r2SCAN gives PtCaSi in P213, #198 a √⟨v_F²⟩ of 6.15 10⁵ m/s.

r2SCAN predicts that PtScSi in Pnma, #62 has a √⟨v_F²⟩ of 5.17 10⁵ m/s.